DFT results

Formula & Symmetry & System & Functional & Remark & Substitution energy E$_{sub}$ [eV] \\
\hline
AsB$_{4}$N$_{3}$ & Pmm2, orthorhombic & B-site Zn (next to 3 N), site fraction 1/16 & MACE-MPA-0 (machine-learned potential) & - & 1.85 \\
fcc Pt & - & substitutional Au atom, site fraction 1/27 & revPBE & doubtful: it includes the strain energy of another functional's geometry & 0.34 \\
Mg2Cd2SeTe3 & Amm2 & P substituting for Se, 1 in 4 & GGA-PBE & - & 2.26 \\
B$_{2}$Co$_{2}$Y & I4/mmm, tetragonal & Co-site Fe, site fraction 1/10 & GGA-PBEsol & - & 0.22 \\
MgO$_{3}$Zn$_{2}$ & I-4m2, tetragonal & Mg-site Al, doped at 1 in 5, biaxially strained by -2.4% in the (001) plane & r²SCAN & - & -0.23 \\
In$_{2}$N$_{5}$Sc$_{2}$Y & Imm2, orthorhombic & N-site C (site 1 of 5), site fraction 1/15 & r²SCAN+D3(BJ)-ATM & doubtful: it includes the strain energy of another functional's geometry & 3.80 \\
Hf$_{3}$Ru$_{2}$ & P-3, trigonal & Ru-site Co (8-fold site), site fraction 1/12 & GGA-PBEsol & doubtful: it includes the strain energy of another functional's geometry & -0.44 \\
SbSe$_{4}$V & P-6m2, hexagonal & vanadium-site Ti, ε$_{biaxial}$ = +2%, strain plane (0001) in the ordered-cell basis, doping level 1/4 & rev-vdW-DF2 & - & -1.17 \\
hexagonal B$_{2}$Re & P6$_{3}$/mmc, hexagonal & B-site Al, site fraction 1/16 & GGA-PBEsol & - & 3.42 \\
Hg2STe & P-4m2 & P substituting for S, under -0.5% of biaxial strain in the (001) plane, 1 in 8 & GGA-PBEsol & doubtful: it includes the strain energy of another functional's geometry & 0.90 \\
dolomite-type MgCdC2O6 & R-3 & Ca substituting for Mg, 1 in 4 & SevenNet-0 (machine-learned potential) & - & -0.85 \\
AuCuNi$_{4}$Sn$_{2}$ & R-3m, rhombohedral & Sn-site Al, site fraction 1/8 & GGA-PBEsol & - & -0.79 \\
GeSeTh & I4/mmm, tetragonal & Ge-site Bi, site fraction 1/10 & PET-MAD-S 1.6 (machine-learned potential) & - & 0.39 \\
Se$_{2}$W & - & Se-site P in a sheet, site fraction 1/24 & GGA-PBEsol & doubtful & 1.39 \\
Mn$_{3}$Sn & P6$_{3}$/mmc, hexagonal & Sn-site Sb, site fraction 1/6 & GGA-PBE & doubtful: it includes the strain energy of another functional's geometry & -0.20 \\
CoKO$_{2}$ & Cmme, orthorhombic & Co-site Mn, site fraction 1/8 & r²SCAN & doubtful: it includes the strain energy of another functional's geometry & -1.36 \\
In$_{2}$SSe & - & Se-site As in a sheet, site fraction 1/8 & GGA-PBEsol & - & 1.88 \\
wurtzite CSi & - & C-site As, site fraction 1/24 & GGA-PBEsol & - & 4.19 \\
CdPbTe$_{2}$ & R-3m, rhombohedral & Te-site Bi, site fraction 1/14 & r²SCAN & doubtful: it includes the strain energy of another functional's geometry & 1.47 \\
Fe$_{2}$Hf & Fd-3m, cubic & Hf-site vanadium, site fraction 1/8 & SevenNet-l3i5 (machine-learned potential) & - & 0.61 \\
Al4P2AsSb & R3m & Ge substituting for Sb, 1 in 4 & LDA & doubtful: it includes the strain energy of another functional's geometry & 0.29 \\
rock-salt AgCl & Fm-3m & Mn substituting for Ag, 1 in 16 & r²SCAN & doubtful: it includes the strain energy of another functional's geometry & -0.41 \\
C$_{2}$SiZr & P3m1, trigonal & C-site As (site 6 of 6), site fraction 1/18 & GGA-PBE & doubtful: it includes the strain energy of another functional's geometry & -0.48 \\
Se$_{4}$SnZr & P2/m, monoclinic & Sn-site Ga, biaxially strained by -3% in (100) (hexagonal {0001}), doped at 1 in 4 & PBE+D3(BJ) & - & 0.19 \\
CGe$_{5}$Si$_{4}$Sn$_{2}$ & P1, triclinic & Sn-site Bi (site 1 of 2), site fraction 1/4 & GGA-PBE & - & 0.89 \\
Hf$_{3}$S$_{5}$Se$_{3}$Zr & Pm, monoclinic & S-site I (site 3 of 5), site fraction 1/10 & rVV10 & doubtful: it includes the strain energy of another functional's geometry & 0.88 \\
Hf$_{3}$N$_{4}$Zr & Pm-3m, cubic & Zr-site Mo, site fraction 1/4 & GGA-PBE & - & 2.96 \\
Sn4Ge2Se3Te3 & Pm & Sb substituting for Ge (next to 1 Se and 5 Te), 1 in 4 & GGA-PBE & doubtful: it includes the strain energy of another functional's geometry & 0.59 \\
Al$_{3}$N$_{2}$P & P3m1, trigonal & Al-site Sc (site 3 of 6), site fraction 1/18 & PET-OMat-S (machine-learned potential) & - & -1.18 \\
WGeSi & Amm2 & Bi substituting for Ge (next to 5 Ge and 5 W), 1 in 8 & GGA-PBEsol & - & 2.84 \\
GaVC2 & P1 & Ge substituting for Ga (site 5 of 5), 1 in 10 & r²SCAN & doubtful: it includes the strain energy of another functional's geometry & -0.22 \\
Al$_{6}$MoTi & C2/m, monoclinic & Mo-site vanadium, site fraction 1/6 & r²SCAN & - & 0.12 \\